zinc blende GaN with Nd on 8.33% of the cation sites, stress-free, one quasi-random Ga44Nd4N48 cell by r²SCAN (remark: not checked against measurements) -> lattice constant a 4.577 Å
gas-phase reaction Ni(Me-amd)2 → Ni(Me-amd) + Me-amd, Me-amd: N,N'-dimethylacetamidinato by ωB97M(2)//PBE0-D3(BJ) (remark: not checked against measurements) -> bond dissociation enthalpy at 298 K 389.4 kJ/mol
hydroxylated (0001) surface of α-quartz SiO2 with 9.7 geminal Si-OH groups per nm², etch step (*O)2SiF2 + CF4(g) → (*O)SiF3 + *OCF3 (CF4 breaking the Si-O back bond), periodic slab with a lateral area of 1.44 nm² by transition-state theory on RPBE//r2SCAN+rVV10 (remark: r2SCAN+rVV10 missed its lab check on barriers; a lower path may exist) -> log10 of the rate of crossing the barrier in s⁻¹ (from the gas at 1 Torr, per free site, 25 °C) -89.3, log10 of the rate of crossing the barrier in s⁻¹ (from the gas at 1 Torr, per free site, 250 °C) -50.5, log10 of the rate of crossing the barrier in s⁻¹ (from the gas at 1 Torr, per free site, 600 °C) -29.7
clean Ru(0001), Ru atom (bonded to 6 C, and to 3 Ru of the surface) of intact adsorbed (2,4-dimethylpentadienyl)(ethylcyclopentadienyl)ruthenium, adsorbate coverage of 0.99 per nm² by r2SCAN+rVV10 (remark: partly dissociated, with a bond stretched by over 18%) -> shortest bond length Ru-C 2.14 Å, longest bond length Ru-C 2.28 Å, shortest bond length Ru-Ru (to the surface) 2.58 Å, longest bond length Ru-Ru (to the surface) 2.78 Å, height above the adsorbate-free surface's top heavy atom 2.2 Å
the gas-phase dissociative ionization e⁻ + Ru(OH) → Ru⁺ + OH + 2 e⁻ by ωB97M-V//ωB97X-D3(BJ) (remark: not checked against measurements; an atom's spin-orbit lowering may be too small) -> thermochemical threshold energy at 0 K 10.33 eV
dissociative electron capture by gaseous Si2HCl5 to give SiHCl2SiCl2 + Cl⁻, parent molecule: pentachlorodisilane by CCSD(T)//ωB97X-D3(BJ) (remark: not checked against measurements) -> thermochemical threshold energy at 0 K 1.07 eV
copper dialuminide (CuAl2) (I4/mcm, #140), atomic site-swapping disorder, degree of long-range order η = 0.89, 1 for perfect order, 0 for a random alloy, no lattice vibrations, isotropic average by PBEsol + Kubo-Greenwood (remark: not checked against measurements) -> residual resistivity 7.3 μΩ cm
Ge(100)-(2×1), with one H on each dimer atom, band of the Ge-H stretch of GeH bonded to three Ge (one mode per cell) at the reacting site before the step Ge-H* + SiMe3(NMe2) → Ge-NMe2* + SiHMe3, 1.3 nm² cell by rev-vdW-DF2 -> mean length of the stretching bonds 1.557 Å